Formula; Symmetry; Case; Method; Remark; Result
K2SiP2; Ibam, no. 72; mobile electrons; r2SCAN with spin–orbit coupling; -; "Seebeck coefficient at 600 K (doping 1e+18 per cm³) -625 μV/K; Seebeck coefficient at 600 K (doping 1e+19 per cm³) -428 μV/K; Seebeck coefficient at 600 K (doping 1e+20 per cm³) -237 μV/K; Seebeck coefficient at 600 K (doping 1e+21 per cm³) -98 μV/K"
BaCu2SiSeS3; P1; -; r2SCAN meta-GGA; signs depend on the cell's orientation; "piezoelectric stress coefficient (e11) 0.18 C/m²; piezoelectric stress coefficient (e12) 0.07 C/m²; piezoelectric stress coefficient (e13) 0.04 C/m²; piezoelectric stress coefficient (e14) 0.09 C/m²; piezoelectric stress coefficient (e15) 0.22 C/m²; piezoelectric stress coefficient (e16) -0.02 C/m²"
CdIn2Se4; I-42m, no. 121; at T = 300 K; r2SCAN+rVV10; -; "lattice thermal conductivity 4.3 W/(m K); isotopically pure lattice thermal conductivity 4.4 W/(m K); lattice thermal conductivity in 100 nm grains 2.7 W/(m K); lattice thermal diffusivity 3.1 mm²/s; isochoric heat capacity 1.40 MJ/(m³ K); heat capacity weighted anharmonic linewidth percent of frequency 1.1"
Ba2Cu2NiF12; P-1, no. 2; at T = 600 K; r2SCAN+U; -; "frequency below which heat is carried (50%) 43 cm-1; frequency below which heat is carried (90%) 207 cm-1"